Calculated properties

rMS-RPBEl run on NpPt (010) surface (#63), thickness t = 10.3 Å finished: calculated band gap = 0.0 eV
HSE06 run on NaTi7Al4N4 (#164), intermediate pair configuration finished: density of states within about 0.4 eV of the Fermi level = 0.315 states/eV per atom
r2SCAN run on Ti2Nb2CN3 (110) surface (#99), thickness t = 6.5 Å finished: work function = 2.9 eV
rev-vdW-DF2 run on A15 Mo3Sn (#223), Mo-site Ga, site fraction 1/24 (remark: doubtful: it includes the strain energy of another functional's geometry) finished: substitution energy = 0.9 eV